DFT results

r2SCAN meta-GGA gives an O atom (bonded to 1 In and 3 Zn; 2.67 Å from the defect) at an O vacancy holding two H (charge 0; as two H on metals; the missing O was bonded to 1 In, 1 Ga and 2 Zn; nearest metals Ga at 1.8 Å, Zn at 2.0 Å, In at 2.2 Å, Zn at 2.3 Å and In at 3.6 Å) in amorphous InGaZnO4 (cooled at 270 K/ps) (remark: such values missed their lab check; a learned potential made the glass) a quadrupole coupling C_Q of ¹⁷O of 1.29 MHz and a field-gradient asymmetry η of 0.44.
HSE06 on r2SCAN geometries predicts that an O atom (bonded to 2 In and 2 Zn; 3.79 Å from the defect) at interstitial H (charge -1; as a hydroxyl; nearest metals In at 2.5 Å, In at 2.6 Å, In at 2.6 Å, Ga at 2.9 Å and In at 3.0 Å) in a-In–Ga–Zn–O with cation ratio In:Ga:Zn = 1:2:1 (remark: such values missed their lab check; a learned potential made the glass; it may ionize in a larger cell; metals trap two of the electrons, and in HSE06 such forms are almost never as stable as charge +1; includes a lasting rearrangement of the glass) has a quadrupole coupling C_Q of ¹⁷O of -2.40 MHz.